DFT results

YNi2B2 (space group C2/c) / r2SCAN / mean atomic volume: 12.0 Å3/atom